Al on Si's site next to O on C's site in 4H-SiC (space group P63mc) (4H polytype, charge 0, spin 1/2, on the hexagonal site of C and the quasi-cubic site of Si, about C1 symmetry, nucleus: Si with 3 C at 1.85 to 1.86 Å, with the most spin) was studied in PBEsol on HSE06 geometries (remark: the isotropic part lacks core polarization), where its Si-29 contact hyperfine constant equals -274 MHz and its axial component b of the ²⁹Si hyperfine tensor (A∥ = a + 2b) equals -53.6 MHz.

Within r2SCAN on HSE06 geometries, the P$_\text{Si}$–S$_\text{O}$ complex in α-quartz SiO$_2$ (charge 0, spin 1/2, about C1 symmetry, nucleus: Si with 3 O at 1.61 to 1.62 Å and 1 S at 2.06 Å, 3.32 Å from the atom with the most spin) (remark: this charge is never the stable one; the isotropic part lacks core polarization) is found to have a Si-29 contact hyperfine constant of -9.93 MHz and an axial component b of the ²⁹Si hyperfine tensor (A∥ = a + 2b) of -1.83 MHz.

Within DD-PBE0 on HSE06 geometries, Au on Si's site next to interstitial Na in diamond cubic Si (space group Fd-3m) (charge +1, spin 1/2, about Cs symmetry, nucleus: Si with 3 Si at 2.28 to 2.47 Å, 1 Au at 2.49 Å and 1 Na at 2.57 Å, 3.84 Å from the atom with the most spin) (remark: the ground state is unsure; rough, as it's sensitive to the k-mesh; the isotropic part lacks core polarization) is found to have a Si-29 contact hyperfine constant of 14.4 MHz and an axial component b of the ²⁹Si hyperfine tensor (A∥ = a + 2b) of 2.01 MHz.

Within DD-PBE0 on HSE06 geometries, Tc$_\text{Si}$ in β-Si$_3$N$_4$ (space group No. 176) (charge +2, spin 1/2, about Cs symmetry, nucleus: Si with 4 N at 1.70 to 1.81 Å, 3.09 Å from the atom with the most spin, mean of 2 alike) (remark: the isotropic part lacks core polarization) is found to have a Si-29 contact hyperfine constant of -19.5 MHz and an axial component b of the ²⁹Si hyperfine tensor (A∥ = a + 2b) of -1.78 MHz.